At the PBEsol + harmonic transition-state theory on rescaled r2SCAN geometries and vibrations level, O migration by the interstitial mechanism in Ni2Al3 [P-3m1] (in the fastest direction, within the (001) plane, under 1 bar of O2, as if the solution stayed dilute and no compound formed) (remark: not checked against measurements; a lower path may have been missed; reaching this path from the most stable site may cost more; beyond the dilute limit, so only a formal value) shows a log₁₀ of the permeability Φ (atoms m⁻¹ s⁻¹) at 100 °C of 39.7, a log₁₀ of the permeability Φ (atoms m⁻¹ s⁻¹) at 400 °C of 29.7 and a log₁₀ of the permeability Φ (atoms m⁻¹ s⁻¹) at 800 °C of 25.1.

According to RPBE + harmonic transition-state theory on rescaled r2SCAN geometries and vibrations, N_i migration in Pd2Si [No. 189] (along [001], the fastest diffusion direction, p(NH3) = p(H2) = 1 bar, assuming a dilute solution and no compound formation) (remark: not checked against measurements; one saddle of the network is mostly a move of host atoms, with an assumed prefactor) has a log₁₀ of the permeability Φ (atoms m⁻¹ s⁻¹) at 100 °C of -27.7, a log₁₀ of the permeability Φ (atoms m⁻¹ s⁻¹) at 400 °C of -5.0 and a log₁₀ of the permeability Φ (atoms m⁻¹ s⁻¹) at 800 °C of 5.8.

According to r2SCAN+rVV10 + harmonic transition-state theory on rescaled r2SCAN geometries and vibrations, B migration by the interstitial mechanism in Ti2AlC [P63/mmc] (in the fastest direction, within the (001) plane, under 1 bar each of B2H6 and H2, as if the solution stayed dilute and no compound formed) (remark: not checked against measurements; beyond the dilute limit, so only a formal value) has a log₁₀ of the permeability Φ (atoms m⁻¹ s⁻¹) at 100 °C of 12.8, a log₁₀ of the permeability Φ (atoms m⁻¹ s⁻¹) at 400 °C of 19.6 and a log₁₀ of the permeability Φ (atoms m⁻¹ s⁻¹) at 800 °C of 22.9.

At the r2SCAN + harmonic transition-state theory level, F_i migration in NTa2 [No. 162] (1 bar F2 atmosphere, fastest transport direction, lying in the (001) plane, ideal dilute solution assumed, compound formation excluded) (remark: not checked against measurements; reaching this path from the most stable site may cost more; beyond the dilute limit, so only a formal value) shows a log₁₀ of the permeability Φ (atoms m⁻¹ s⁻¹) at 100 °C of 10.2 and a log₁₀ of the permeability Φ (atoms m⁻¹ s⁻¹) at 400 °C of 13.5.